Computed values

[DFT (r2SCAN)] SrPt₆Ga₄ intermetallic (P-6m2, hexagonal): width of hyperbolic range = 0.00 eV, mean interband ε2 from 800 to 2500 nm = 37
[DFT (r2SCAN)] InGa₂Sn intermetallic (P4/mmm, tetragonal): width of hyperbolic range = 0.00 eV, mean interband ε2 from 800 to 2500 nm = 60
[DFT (r2SCAN)] SrPdSi (P21/c): width of hyperbolic range = 0.00 eV, mean interband ε2 from 800 to 2500 nm = 28
[DFT (r2SCAN)] Hf₂ZrTi₃N₆ (hafnium zirconium titanium nitride) (C2/m, monoclinic): width of hyperbolic range = 0.00 eV, mean interband ε2 from 800 to 2500 nm = 18
[DFT (r2SCAN)] Ca₃Pd₈Ga intermetallic (R3m, rhombohedral): width of hyperbolic range = 0.00 eV, mean interband ε2 from 800 to 2500 nm = 45
[DFT (r2SCAN)] La₂AgAl intermetallic (Pmm2, orthorhombic): width of hyperbolic range = 0.00 eV, mean interband ε2 from 800 to 2500 nm = 44
[DFT (r2SCAN)] MgAg₂In intermetallic (P6₃/mmc, hexagonal): width of hyperbolic range = 0.00 eV, mean interband ε2 from 800 to 2500 nm = 17
[r²SCAN+rVV10] Zn₂AlTe₄ (zinc aluminum telluride) (P-42m, tetragonal): width of hyperbolic range = 0.00 eV, mean interband ε2 from 800 to 2500 nm = 4.7
[DFT (r2SCAN)] YNi₂Sn₂ intermetallic (P4/nmm, tetragonal): width of hyperbolic range = 0.00 eV, mean interband ε2 from 800 to 2500 nm = 24
[r²SCAN+rVV10] rhombohedral Sb (R-3m): width of hyperbolic range = 0.00 eV, mean interband ε2 from 800 to 2500 nm = 68
[r²SCAN+rVV10] SrSbAs (P2₁/m, monoclinic): width of hyperbolic range = 0.00 eV, mean interband ε2 from 800 to 2500 nm = 24
[DFT (r2SCAN)] TiNi9In2 (P4/mmm): width of hyperbolic range = 0.00 eV, mean interband ε2 from 800 to 2500 nm = 61
[DFT (r2SCAN)] SrAu4ZnIn (I-4m2): width of hyperbolic range = 0.00 eV, mean interband ε2 from 800 to 2500 nm = 45
[DFT (r2SCAN)] Mg₂Ir₂PdZn₅ intermetallic (P4/mbm, tetragonal): width of hyperbolic range = 0.00 eV, mean interband ε2 from 800 to 2500 nm = 42
[DFT (r2SCAN)] Sr₅Zn₄In intermetallic (P4/mmm, tetragonal): width of hyperbolic range = 0.00 eV, mean interband ε2 from 800 to 2500 nm = 25
[DFT (r2SCAN)] ZnInAl intermetallic (P2₁/m, monoclinic): width of hyperbolic range = 0.00 eV, mean interband ε2 from 800 to 2500 nm = 65